Computed values

| crystal | space group | system | theory | minimum optical phonon frequency ω_min at the Γ point (imaginary modes negative) [cm⁻¹] |
|---|---|---|---|---|
| WSSe | - | 2D sheet, in-plane strain: +1%, biaxial | GFN1-xTB (tight binding) | 210.3 |
| La2FeAlO6 | R-3, no. 148 | - | PET-OMat-S (machine-learned potential) | 40.08 |
| CuNa2SbI6 | P4/m, no. 83 | - | PET-MAD-S 1.6 (machine-learned potential) | -74.55 |
| ordered Sn0.5Ge0.5Te | P4/mmm, no. 123 | -1% equibiaxial strain in (100) | PET-OMat-S (machine-learned potential) | -102.5 |
| HfRh3 | Pm-3m | -1.2% biaxial strain in the (001) plane | SevenNet-l3i5 (machine-learned potential) | 91.88 |
| LuMg3 | Pm-3m, no. 221 | - | revPBE | 147.5 |
| HfNb3 | P4/mmm, no. 123 | - | AM05 | 91.21 |
| TaSi | P63/mmc | at 3 GPa | optB88-vdW | 70.00 |
| ordered MgS0.5Se0.5 | P6_3mc, no. 186 | - | SevenNet-l3i5 (machine-learned potential) | 44.46 |
| α-GeTe | - | -1.6% equibiaxial strain in (10-10) | PET-OMAD-S (machine-learned potential) | 71.02 |
| CsCdIBr2 | P4/mmm, no. 123 | - | PBE | 17.59 |
| SrCaF4 | R-3m | -1.5% biaxial strain in the (0001) plane | PBEsol | 117.4 |